Calculated properties

We ran r²SCAN+rVV10 on the (111̄) facet of Ru₂GaP (P2₁, monoclinic) and found that its surface formation energy is 2.2 J/m^2. We ran r²SCAN+rVV10 on the (101̄0) facet of Ni₈In₃GaTaTe₈ (P6₃/mmc, hexagonal) (no spin) and found that its work function Φ is 4.5 eV. We ran DFT (r2SCAN) on Ba2Sr2Be2(CN2)3N2 (P4/mbm) and found that its net magnetic moment μ is 0.0 μB/atom. We ran DFT (r2SCAN) on LuMoN₃ (C2/c, monoclinic) and found that its density ρ is 7.04 g/cm3, its energy above the convex hull of competing phases is -2 meV per atom and its crystal binding energy relative to isolated atoms is 5.93 eV atom⁻¹. When the (001) facet of ZnGa₄GeSi₃O₁₅ (P2₁/m, monoclinic) is calculated with DFT (r2SCAN), the surface formation energy is 0.5 J/m^2. When antiperovskite Fe₃InN (Pm3̄m, cubic) is calculated with DFT (r2SCAN), the net magnetic moment μ is 1.3 μB/atom. We ran hybrid DFT (HSE06) on Ge₃Te₂O₁₂ (R3̄, rhombohedral) and found that its theoretical E_g^dir is 4.14 eV, its theoretical SOC-corrected band gap is 4.09 eV, its density ρ is 4.59 g/cm3 and its energy above the convex hull of competing phases is 18 meV per atom. We ran DFT (r2SCAN) on ThMgSbN (P4/nmm, tetragonal) and found that its density ρ is 7.25 g/cm3, its energy above the convex hull of competing phases is -49 meV per atom and its crystal binding energy relative to isolated atoms is 5.07 eV atom⁻¹. We ran DFT (r2SCAN) on the (0001) surface of Cd2Sn7Te10 (P-3m1) and found that its surface formation energy is 0.0 J/m^2. We ran DFT (r2SCAN) on Ca₂Y₂Hf₄N₇ (P3̄m1, trigonal) and found that its volume is 14 A^3/atom. When Rh₆Pt₃Sn (R3̄m, rhombohedral) is calculated with DFT (r2SCAN), the volume is 15 A^3/atom. We ran r²SCAN+rVV10 on ScInSe₂ (R3m, rhombohedral) and found that its density ρ is 5.26 g/cm3, its energy above the convex hull of competing phases is 46 meV per atom and its crystal binding energy relative to isolated atoms is 4.42 eV atom⁻¹.